Simulation summary

H⁺ release from [Ce(C6H5O2)(H2O)7]²⁺ yielding [Ce(C6H4O2)(H2O)6]⁺ + H2O in water, ligand, in any protonation state: catecholate | PBE0-D3(BJ)/SMD//B3LYP-D4 with 12 explicit outer waters (remark: the same calculation in ωB97M-V/SMD missed its lab check; the method's mean absolute error on like measurements is 2.2 log units) | acid dissociation constant (pKa) at 25 °C 3.3
the reaction Ir(CH2CHCH2)2* → Ir(CH2CHCH2)* + CH2CHCH2* on Ir(111) | optB88-vdW//rev-vdW-DF2 (remark: this method puts whole depositions too far uphill) | ΔE_rxn (species adsorbed separately) -0.16 eV
bare TiN(100) slab, Mo(C6H6)2 adsorbed on a full inhibitor layer of aniline (bound by aniline → C6H6N* + ½ H2; 4.5 per nm²), 1.78 nm² slab cell, gas phase at 10 Pa | transition-state theory on optB88-vdW//r2SCAN+rVV10 (remark: not checked against measurements; a structure isn't fully relaxed; with estimated vibrations) | log10 of the equilibrium site occupancy (fraction of sites) by the intact molecule at 250 °C, neglecting reactions -6.3
WOF4 + HI → WOF3I + HF (gas-phase protonolysis) | ωB97X-D3(BJ) | bond length r(W–F) (reactant 1, reacting bond) 1.85 Å | Mayer bond order of the first reactant's reacting tungsten–fluorine bond 1.02 | Hirshfeld charge q_W in reactant 1 1.01 e | separation between the H and I atoms of the second reactant's reacting bond 1.61 Å | MBO(H–I) for the reacting bond in the second reactant 0.99
the reaction SiH3OCH(CH2N(CH3)2)(CH3)* → SiH2OCH(CH2N(CH3)2)(CH3)* + H* on Ni-terminated δ-Ni2Si(100) (axes b < a < c) | optB88-vdW//rev-vdW-DF2 (remark: not checked against measurements) | ΔE_rxn (species adsorbed separately) -0.02 eV
amorphous In-Zn oxide (In:Zn = 1:1), Zn atom (bonded to 4 O; 2.81 Å from the defect) at an O vacancy holding one H (charge +1; as H on metal; the missing O was bonded to 3 In and 1 Zn; nearest metals In at 2.0 Å, In at 2.3 Å, In at 2.5 Å, Zn at 2.6 Å and Zn at 2.6 Å) | r2SCAN meta-GGA (remark: not checked against measurements; a learned potential made the glass; without the cell's charged background, about 0.2 eV higher per unit of positive charge; with the core hole its sign may differ) | Zn 1s binding energy shift without final-state effects, relative to the Zn average in the defect-free film -0.19 eV | defect-induced initial-state shift in the Zn 1s binding energy of the same atom -0.05 eV
one H atom captured in an O vacancy in a-InGaZnO_x (In:Ga:Zn = 1:1:4), n = 18 electron-trap sites, EF = E_CBM | HSE06 (relaxed in HSE06) (remark: a learned potential made the glass; not checked against measurements) | fraction of sites with stable charge state +1 100 %
CH3CH(CH3)NH2 adsorbed on the (111) facet of CoSi2 with Si as the terminating layer | detailed balance with unit sticking on r2SCAN+rVV10//rev-vdW-DF2 (remark: the same calculation in rev-vdW-DF2 missed its lab check on binding energies) | log10 k_des(200 °C) in s⁻¹ 2.3 | log10 k_des(300 °C) in s⁻¹ 4.7 | log10 k_des(400 °C) in s⁻¹ 6.5
Ti2Rh [I4/mmm, #139] | DFT (PBEsol) (remark: not checked against measurements) | electron-phonon coupling constant λ 0.160 | λtr (∥ a) 0.143 | transport EPC constant λtr (c axis) 0.153 | ωln (log-averaged phonon frequency) 24.2 meV
gaseous HfH(NMe2)2, name: bis(dimethylamido)hydridohafnium | binary-encounter-Bethe (BEB) theory on Hartree-Fock orbitals with an ωB97M-V threshold (remark: not checked against measurements; Hartree-Fock's electronic state may differ from DFT's) | Maxwellian electron-impact ionization rate coefficient at Te = 2 eV 1.7e-15 m³/s | Maxwellian electron-impact ionization rate coefficient at Te = 3 eV 8.1e-15 m³/s | Maxwellian electron-impact ionization rate coefficient at Te = 5 eV 3.7e-14 m³/s | Maxwellian electron-impact ionization rate coefficient at Te = 10 eV 1.6e-13 m³/s
amorphous SiO2 with 4.1 OH per nm², reaction O-[C3H9Si]* + SiH2(NEt2)2 → O-SiH2(NEt2)* + [C3H9Si]NEt2 (SiH2(NEt2)2 = bis(diethylamino)silane) at a full inhibitor layer of (dimethylamino)trimethylsilane (bound by SiMe3(NMe2) + H* → SiC3H9* + C2H7N; 2.8 per nm²), less one molecule per cell,, 1.45 nm² cell, gas at 10 Pa | transition-state theory on ωB97M-V//r2SCAN+rVV10 (remark: not checked against measurements; from a constrained structure, not a true saddle; one patch of a glass that a learned potential made; the slab has a lower form; with estimated vibrations) | log10 of net reaction events per site per second at 150 °C, disregarding competing reactions -19.4 | log10 of net reaction events per site per second at 250 °C, disregarding competing reactions -16.4 | log10 of net reaction events per site per second at 350 °C, disregarding competing reactions -14.4
SiCl2 adsorbed on Si-terminated hexagonal MoSi2(10-11) | r2SCAN+rVV10//rev-vdW-DF2 (remark: the same calculation in rev-vdW-DF2 missed its lab check on binding energies; some starts fell apart, so it may be short-lived) | free energy of adsorption with harmonic vibrational contributions at 200 °C and 10 Pa -1.42 eV | free energy of adsorption with harmonic vibrational contributions at 300 °C and 10 Pa -1.16 eV | free energy of adsorption with harmonic vibrational contributions at 400 °C and 10 Pa -0.90 eV